PET-OMat-S (machine-learned potential) run on Cd2BiSbO6 (R-3) finished: shear modulus (Hill average) = 54.30 GPa, Young's modulus (Hill average) = 141.5 GPa, elastic constant C11 = 227.9 GPa, elastic constant C12 = 108.8 GPa, elastic constant C13 = 75.00 GPa, elastic constant C33 = 145.2 GPa